## (001)-oriented rock-salt MgO/CaO superlattice, 2 and 2 cation planes in turn, stress-free, space group P4/nmm
r2SCAN+rVV10 results
remark: not checked against measurements
average bond length dav of Mg: 2.183 Å
minimum bond length around Mg: 2.006 Å
effective coordination number (ECN) of magnesium: 5.5
maximum displacement d_max of Mg from its ideal site: 0.09 Å
average bond length dav of Ca: 2.298 Å
minimum bond length around Ca: 2.252 Å

## perovskite SrTiO3 with 1 Ti replaced by Mg and 2 Sr by La in a supercell of 8 formula units, lowest arrangement found, stress-free, space group P1
r2SCAN+rVV10 results
remark: not checked against measurements
average bond length dav of Mg: 2.029 Å
minimum bond length around Mg: 2.022 Å
effective coordination number (ECN) of magnesium: 6
maximum displacement d_max of Mg from its ideal site: 0.03 Å
maximum displacement d_max of O from its ideal site: 0.34 Å